| compound | space group | system | theory | remark | result |
|---|---|---|---|---|---|
| Y2OSeF2 | R-3m | - | GGA-PBEsol | - | computed direct band gap 2.824 eV |
| LaYSe4 | C2/m | - | WC | doubtful: it includes the strain energy of another functional's geometry | ΔE_mix vs. C2/m LaSe2 and C2/m YSe2 19.05 meV atom⁻¹ |
| antifluorite dimagnesium carbide | - | (001)-plane biaxial strain: +3% | BLYP | - | average volume per atom 15 Å3/atom |
| AuGeTe4 | C2/m, monoclinic | (010)-plane biaxial strain: +2.4% | MACE-MPA-0 (machine-learned potential) | - | E(ε) − E(0) 4.330 meV atom⁻¹; average in-plane normal stress (+ tensile, − compressive) 0.743 GPa |
| TaMo2N | Cmmm, orthorhombic | - | r2SCAN+rVV10 | - | formation energy -0.3 eV/atom |
| Pb4CdS5 | I4, tetragonal | - | MACE-MPA-0 (machine-learned potential) | - | average volume per atom 26 Å3/atom |
| Ru4PtAl5 | P4/mmm, tetragonal | lattice fixed to that of Co4PtAl5 | GGA-PBEsol | without LO-TO splitting | top zone-centre optical mode 418 cm-1 |
| Sn3Se2I2 | C2/m, monoclinic | - | r²SCAN | - | formation energy -0.5 eV/atom |